| Formula | Symmetry | Theory | Remark | HfSi–HfGe mixing energy (Pnma endmembers as reference) [meV/atom] |
|---|---|---|---|---|
| orthorhombic ordered HfSi0.5Ge0.5 | Pmn21 | WC | doubtful: it includes the strain energy of another functional's geometry | 17.23 |